Calculated properties

We ran r2SCAN-D4//ωB97X-D3(BJ) on the gas-phase dissociation CrO2(OH)(OiPr) → CrO(OH)(OiPr) + O (remark: not checked against measurements; the double hybrid and the other functionals disagree) and found that its bond dissociation energy at 0 K is 5.24 eV.
When the gas-phase dissociation TeCl(OSiMe3) → Te(OSiMe3) + Cl is calculated with r2SCAN-D4//ωB97X-D3(BJ) (remark: not checked against measurements), the bond dissociation energy at 0 K is 2.73 eV.
We ran ωB97M-V//ωB97X-D3(BJ) on the gas-phase dissociation NbF4(NEtMe) → NbF3(NEtMe) + F (remark: not checked against measurements) and found that its bond dissociation energy at 0 K is 5.21 eV.
When the gas-phase dissociation LaCp2(SH) → LaCp2 + SH is calculated with B2GP-PLYP-D3(BJ)//ωB97X-D3(BJ) (remark: not checked against measurements), the bond dissociation energy at 0 K is 4.11 eV.
When the gas-phase dissociation MnCp(CO)2(PH3) → MnCp(CO)2 + PH3 is calculated with ωB97M-V//ωB97X-D3(BJ) (remark: not checked against measurements; the double hybrid and the other functionals disagree; a ground state's spin is unsure), the bond dissociation energy at 0 K is 1.35 eV.
We ran CCSD(T)//ωB97X-D3(BJ) on the gas-phase dissociation PGMEA → CH3OCH2CH(CH3)OCO + CH3 (parent molecule: 1-methoxy-2-propyl acetate) (remark: not checked against measurements) and found that its bond dissociation energy at 0 K is 3.99 eV.
We ran ωB97M-V//ωB97X-D3(BJ) on the gas-phase dissociation CrO2H(NMe2) → CrO2H + NMe2 (remark: not checked against measurements; unsure, as CCSD(T) disagrees; the double hybrid and the other functionals disagree) and found that its bond dissociation energy at 0 K is 3.07 eV.
We ran PBE0-D3(BJ)//ωB97X-D3(BJ) on the Cr(CO)5 + PF3 dissociation channel of the isolated Cr(CO)5(PF3) molecule (remark: not checked against measurements) and found that its bond dissociation energy at 0 K is 1.80 eV.
When the gas-phase dissociation Al(OH)(Me-amd)2 → Al(OH)(Me-amd) + Me-amd (Me-amd: N,N'-dimethylacetamidinato) is calculated with B2GP-PLYP-D3(BJ)//ωB97X-D3(BJ) (remark: not checked against measurements), the bond dissociation energy at 0 K is 4.86 eV.
We ran CCSD(T)//ωB97X-D3(BJ) on the WCl5 + SH dissociation channel of the isolated WCl5(SH) molecule (remark: not checked against measurements; some of this molecule's thresholds have a large triples correction) and found that its bond dissociation energy at 0 K is 1.42 eV.
We ran ωB97M-V//ωB97X-D3(BJ) on the gas-phase dissociation Rh(iPr-amd)(C2H4) → Rh(iPr-amd) + C2H4 (iPr-amd: N,N'-diisopropylacetamidinato) (remark: not checked against measurements; a ground state's spin is unsure; spin-contaminated) and found that its bond dissociation energy at 0 K is 1.81 eV.
When the pyridine-ligated SbCl3 losing atomic Cl in the gas phase to form SbCl2(py) (py: pyridine) is calculated with B2GP-PLYP-D3(BJ)//ωB97X-D3(BJ) (remark: not checked against measurements), the bond dissociation energy at 0 K is 3.44 eV.
We ran r2SCAN-D4//ωB97X-D3(BJ) on the gas-phase dissociation NiH(dmamp) → NiH + dmamp (dmamp: 1-dimethylamino-2-methyl-2-propoxo) (remark: not checked against measurements) and found that its bond dissociation energy at 0 K is 3.74 eV.
When the gas-phase dissociation TeH(NEt2) → Te(NEt2) + H is calculated with CCSD(T)//ωB97X-D3(BJ) (remark: not checked against measurements), the bond dissociation energy at 0 K is 2.50 eV.
We ran PBE0-D3(BJ)//ωB97X-D3(BJ) on the gas-phase dissociation LaCp2(SH) → LaCp(SH) + Cp (remark: not checked against measurements) and found that its bond dissociation energy at 0 K is 4.32 eV.
When the gas-phase dissociation Nb(O)HEt2 → Nb(O)HEt + C2H5 is calculated with r2SCAN-D4//ωB97X-D3(BJ) (remark: not checked against measurements), the bond dissociation energy at 0 K is 2.66 eV.
We ran ωB97M-V//ωB97X-D3(BJ) on the gas-phase dissociation Ru(CO)4(py) → Ru(CO)3(py) + CO (py: pyridine) (remark: not checked against measurements) and found that its bond dissociation energy at 0 K is 1.11 eV.
We ran PBE0-D3(BJ)//ωB97X-D3(BJ) on the Mn(CO)4 + CF3 dissociation channel of the isolated Mn(CF3)(CO)4 molecule (remark: not checked against measurements; a ground state's spin is unsure) and found that its bond dissociation energy at 0 K is 2.44 eV.
When the Co(CO)2(NH3) + NO dissociation channel of the isolated Co(CO)2(NO)(NH3) molecule is calculated with CCSD(T)//ωB97X-D3(BJ) (remark: not checked against measurements; some of this molecule's thresholds have a large triples correction; spin-contaminated), the bond dissociation energy at 0 K is 2.22 eV.
We ran CCSD(T)//ωB97X-D3(BJ) on gas-phase Mg(OH)(Me-amd) → Mg(OH) + Me-amd (Me-amd: N,N'-dimethylacetamidinato) (remark: not checked against measurements) and found that its bond dissociation energy at 0 K is 4.42 eV.
When the gas-phase dissociation LaH(OEt)2 → La(OEt)2 + H is calculated with CCSD(T)//ωB97X-D3(BJ) (remark: not checked against measurements), the bond dissociation energy at 0 K is 2.76 eV.
We ran ωB97M-V//ωB97X-D3(BJ) on the gas-phase dissociation YCp2Br → YCp2 + Br (remark: not checked against measurements) and found that its bond dissociation energy at 0 K is 4.92 eV.
We ran CCSD(T)//ωB97X-D3(BJ) on the gas-phase dissociation W(CO)3(PH3) → W(CO)2(PH3) + CO (remark: not checked against measurements) and found that its bond dissociation energy at 0 K is 2.22 eV.
When the gas-phase dissociation TaEtCl3 → TaEtCl2 + Cl is calculated with CCSD(T)//ωB97X-D3(BJ) (remark: not checked against measurements; a ground state's spin is unsure), the bond dissociation energy at 0 K is 4.63 eV.
We ran ωB97M-V//ωB97X-D3(BJ) on the gas-phase dissociation Cu(nacnac)(SMe2) → Cu(nacnac) + Me2S (nacnac: N,N'-dimethyl-2,4-pentanediiminato) (remark: not checked against measurements) and found that its bond dissociation energy at 0 K is 0.94 eV.
When the gas-phase dissociation SiF3(NEt2) → SiF2(NEt2) + F is calculated with CCSD(T)//ωB97X-D3(BJ) (remark: not checked against measurements), the bond dissociation energy at 0 K is 7.06 eV.
We ran PBE0-D3(BJ)//ωB97X-D3(BJ) on loss of the hmds ligand from gas-phase MoF5(hmds) to give MoF5 (hmds: bis(trimethylsilyl)amido) (remark: not checked against measurements) and found that its bond dissociation energy at 0 K is 2.36 eV.